First-principles data

* amorphous SiO2 with 4.1 OH/nm², reaction O-H* + MoO2Cl2 → O-MoO2Cl* + HCl at a full inhibitor layer of benzotriazole (bound by benzotriazole + OH* → C6H4N3* + H2O; 2.1 per nm²), less one molecule per cell,, 1.45 nm² surface unit cell: HSE06-D3(BJ)//r2SCAN+rVV10 (remark: not checked against measurements; one patch of a glass that a learned potential made; the reference layer relaxed to a lower form; the slab has a lower form) saddle-point energy relative to the isolated reactants 0.20 eV, barrier height measured from the adsorbed state 1.03 eV, energy of the adsorbed products relative to the separated reactants -0.18 eV, overall reaction energy, separated reactants to separated products 0.14 eV
* rutile stannic oxide [P42/mnm], substitutional Al impurity at the Sn site neighboring a substitutional Sb impurity at the Sn site (Al_Sn–Sb_Sn), charge 0, atom: Sb with 6 O at 1.99 to 2.03 Å, part of the defect: PBEsol ΔSCF on r2SCAN geometries (remark: such values missed their lab check, which had only other elements) Sb 3d binding energy minus that of antimony substituting for tin in charge state +1 -0.41 eV
* amorphous InGaZnO4 (cooled at 270 K/ps), O atom (bonded to 2 In, 1 Ga and 1 Zn; 2.39 Å from the defect) at an O vacancy holding one H (charge +1; as H on metal; the missing O was bonded to 1 In and 2 Ga; nearest metals Ga at 1.8 Å, Ga at 2.0 Å, In at 2.5 Å, In at 3.2 Å and Zn at 3.2 Å): DFT-r2SCAN (remark: not checked against measurements; a learned potential made the glass; includes a lasting rearrangement of the glass; without the cell's charged background, about 0.2 eV higher per unit of positive charge; with the core hole its sign may differ) initial-state ΔBE(O 1s) vs. the O mean in the defect-free film 0.65 eV, initial-state contribution to the O 1s binding energy shift, referenced to the same atom with no defect present 0.50 eV
* tetragonal (P42/nmc) ZrO2 with Si on 6.25% of the cation sites, clamped to the polar phase's (111) plane at -3% biaxial strain, in its own lowest orientation, one quasi-random Zr30Si2O64 cell: DFT (LDA) (remark: not checked against measurements; the tetragonal cell is distorted, and is tetragonal only on average) mean electronic dielectric constant 5.38
* amorphous In-Ga-Zn oxide (In:Ga:Zn = 1:4:1), Ga atom (neighbours O at 1.81, 1.81 and 1.87 Å; nearest metal Ga at 3.14 Å; 1.75 Å from the defect) with the most spin in its sphere at an O vacancy (charge +1; the missing O was bonded to 3 Ga; nearest metals Ga at 1.7 Å, Ga at 2.1 Å, Ga at 2.4 Å, Ga at 3.4 Å and In at 3.6 Å): DFT-r2SCAN (remark: a learned potential made the glass; this form is never the stable one in HSE06) s-projected atomic spin population (PAW sphere) 0.054 electrons, p-projected spin density integrated over the atomic PAW sphere 0.075 electrons, l = 2 spin population in the atom's PAW augmentation sphere 0.010 electrons
* cyclo[CCCHCHCHCH]* + O* → cyclo[CCCCHCHCH]* + OH* on Rh(211): RPBE//rev-vdW-DF2 (remark: not checked against measurements) reaction energy at infinite separation of the adsorbed species -0.07 eV
* hydroxyl-covered monoclinic HfO2(-111) with OH densities of 2.3 nm⁻² (terminal) and 2.3 nm⁻² (bridging), surface O atom (bonded to Mo of the adsorbate; accepting an H bond from O; 1.4 Å above the adsorbate-free surface's top heavy atom) beside the adsorbed product of the step O-H* + MoF6 → O-MoF5* + HF, adsorption density 0.76 nm⁻²: PBEsol ΔSCF on r2SCAN+rVV10 geometries (remark: its lab check passed, but had no case like this; the product may have lower forms; less sure, as electrons probably drifted into a level that the hole pulls down) O 1s binding energy (referenced to the vacuum level of the adsorbate-free surface, calibrated to one measured line) 536.85 eV, binding energy offset of the oxygen 1s photoemission peak from the substrate's own peak 1.50 eV
* polar orthorhombic (Pca21) Hf0.5Zr0.5O2 with Fe on 6.25% of the cation sites and compensating vacancies on 1.56% of the O sites, stress-free, one Hf15Zr15Fe2O63 SQS, monodomain, 1 = long axis, 3 = polarization direction with fluorite as the nonpolar reference: DFT-PBEsol (remark: not checked against measurements) e33 piezoelectric coefficient -1.74 C/m², e31 piezoelectric coefficient -2.24 C/m², e32 piezoelectric coefficient -1.95 C/m², e15 piezoelectric coefficient -0.31 C/m², e24 piezoelectric coefficient 0.67 C/m²
* native copper oxide modeled as Cu2O(100) with 5.6 bridging OH nm⁻², butanethiol adsorbed, 1.43 nm² surface unit cell: optB88-vdW//r2SCAN+rVV10 (remark: not checked against measurements) E_ads of the molecule (negative = bound) -0.83 eV
* C2H6 adsorbed on the clean MgO(100) surface, undissociated, 0.71 molecules/nm²: rev-vdW-DF2//r2SCAN+rVV10 E_slab+ads − E_slab − E_ads,free -0.19 eV
* the reaction CHCHCHCHCHO* → CHCCHCHCHO* + H* on Mo(110): RPBE//rev-vdW-DF2 activation energy (E_a) relative to the adsorbed reactant state 0.35 eV
* all-amorphous HfO2-on-InGaZnO4 stack, O atom (bonded to 1 Zn at 1.93 Å, 1 In at 2.08 Å and 1 Hf at 2.13 Å; 1.5 Å into the amorphous InGaZnO4 from the interface) in a stack: PBEsol ΔSCF on HSE06 geometries (remark: atoms' shifts narrowly missed their lab check; one small model of the interface) ΔE_B(O 1s) referenced to the average line position inside the a-InGaZnO4 layer -0.85 eV, O 1s XPS shift (initial-state part, referenced to the average peak position inside the amorphous InGaZnO4 film) -0.78 eV, ΔBE(O 1s) from final-state screening (vs. a-InGaZnO4 interior average) -0.07 eV